{"compound": "NH₄VP₂O₇", "space_group": "P2₁/c", "method": "r²SCAN+U", "nearest-neighbour bond length d(N–H) [angstrom]": 1.02, "nearest-neighbour bond length d(P–O) [angstrom]": 1.50, "nearest-neighbour bond length d(V–O) [angstrom]": 1.95}
{"compound": "TiCuBaSe₃", "space_group": "Cmcm", "method": "r2SCAN meta-GGA", "⟨q_Bader⟩(Ba) [e]": 1.44, "⟨q_Bader⟩(Cu) [e]": 0.36, "⟨q_Bader⟩(Ti) [e]": 1.60, "⟨q_Bader⟩(Se) [e]": -1.13}
{"compound": "Pa₂Cs₃Se₅F₂", "space_group": "I4/mmm", "method": "HSE06 hybrid DFT", "calculated band gap [eV]": 1.50}
{"compound": "CrBaS₃", "space_group": "P6₃/mmc", "method": "r2SCAN meta-GGA", "magnitude of the Cr quadrupole coupling constant [MHz]": 8.93, "highest zero-field quadrupole resonance frequency of the Cr nuclei [MHz]": 4.86, "principal component of the electric field gradient at the sulfur site [×10²¹ V/m²]": -6.98, "EFG asymmetry parameter η at the S site": 0.38, "magnitude of the S quadrupole coupling constant [MHz]": 11.7, "highest zero-field quadrupole resonance frequency of the S nuclei [MHz]": 6.00}
{"compound": "LuPd5As", "space_group": "P4/mmm", "method": "r2SCAN meta-GGA", "n(As 4s) per atom summed over filled states": 1.6, "occupied As 4s band centre relative to EF [eV]": -12.44, "n(As 4p) per atom summed over filled states": 3.5, "occupied As 4p band centre relative to EF [eV]": -4.99}
{"compound": "UAgI₆", "space_group": "P3̄1m", "method": "r²SCAN+rVV10", "maximum sphere-projected spin moment [μB]": 1.45}
{"compound": "CuAu6In2", "space_group": "P42/mnm", "method": "r2SCAN meta-GGA", "density of states at the Fermi level [per eV per atom]": 0.24}
{"compound": "Hf3Te4", "space_group": "C2/m", "method": "r²SCAN+rVV10", "V/N [A^3/atom]": 26.2}